Simulation summary

Q: What does r2SCAN+rVV10 give for RbLiAlF5 (C2/c)?
A: The calculated bandgap energy is 8.02 eV.

Q: What does r2SCAN+rVV10 give for Cd2ZnBe7Te10 (C2)?
A: The ρ is 5.40 g/cc, the signed distance to the hull of all other phases (positive above) is 28 meV/atom and the energy of cohesion is 3.28 eV atom⁻¹.

Task: estimate the HSE06 result for SnGeAs3P (P2, No. 3).
Answer: volume per atom 27.2 Å³ per atom

Task: estimate the r²SCAN result for Pt3Si4 (Pnma, No. 62).
Answer: heat of formation -0.48 eV atom⁻¹

Q: What does r²SCAN give for nickel monogermanide (P6/mmm, No. 191)?
A: The heat of formation is -0.17 eV atom⁻¹.

Task: estimate the perturbation theory (r2SCAN) result for Sr2PtAs2 (Cmc2_1, No. 36) (temperature: 600, bands: hse06, carriers: holes, doping: 19).
Answer: ε∞ used in AMSET 12.0

Q: What does r2SCAN+rVV10 give for Hf(TeO3)2 (P2_1/c, No. 14) (temperature: 300)?
A: The lattice thermal conductivity along the most conductive direction at 300 K (BTE, r2SCAN) is 1.77 W/m·K, the Tr(κL)/3 of the isotopically pure material at 300 K (BTE, r2SCAN functional) is 1.50 W/m·K, the τ_4ph⁻¹/τ_tot⁻¹ for heat-carrying modes (r2SCAN-BTE, T = 300 K) is 18.0 %, the phonon mean free path at 50% cumulative lattice thermal conductivity at 300 K (BTE, r2SCAN) is 9.8 nm, the aa component of the lattice thermal conductivity tensor at 300 K (BTE with r2SCAN force constants) is 1.64 W/m·K and the κ_lat,b (300 K, BTE, r2SCAN) is 1.59 W/m·K.

Task: estimate the r²SCAN result for rhombohedral samarium oxide fluoride.
Answer: heat of formation -4.16 eV atom⁻¹